Calculated properties

| compound | space group | method | mean free path of electrons at 300 K in r2SCAN [nm] |
|---|---|---|---|
| MgRh2Ga | Fm-3m, No. 225 | phonons alone in r2SCAN, at 300 K | 34.0 |
| gamma-ZrH | - | phonons alone in r2SCAN, at 300 K | 6.0 |
| BaZn5 | Cmcm, No. 63 | phonons alone in r2SCAN, at 300 K | 6.7 |
| Sc3ZrN4 | Pm-3m, No. 221 | phonons alone in r2SCAN, at 300 K | 16.2 |
| CrB-type SrGe | - | phonons alone in r2SCAN, at 300 K | 11.6 |
| SnP | I4mm, No. 107 | phonons alone in r2SCAN, at 300 K | 14.9 |
| ThCo2B2C | I4/mmm, No. 139 | phonons alone in r2SCAN, at 300 K | 10.0 |
| LaRhH3 | Pm-3m, No. 221 | phonons alone in r2SCAN, at 300 K | 6.2 |
| ZrAs2 | P4/nmm | phonons alone in r2SCAN, at 300 K | 7.0 |
| ScRh4In3 | Im-3m, No. 229 | phonons alone in r2SCAN, at 300 K | 16.2 |
| NiPdZn2 | P4/mmm, No. 123 | phonons alone in r2SCAN, at 300 K | 25.9 |
| α-Pt2Si | - | phonons alone in r2SCAN, at 300 K | 36.0 |
| ZrNiSiH | P3m1, No. 156 | phonons alone in r2SCAN, at 300 K | 3.2 |
| MgRh4Al3 | I4/mmm, No. 139 | phonons alone in r2SCAN, at 300 K | 73.6 |
| L10 TiGa | P4/mmm, No. 123 | phonons alone in r2SCAN, at 300 K | 7.3 |
| SrPtAl4Si2 | P4/mmm | phonons alone in r2SCAN, at 300 K | 12.1 |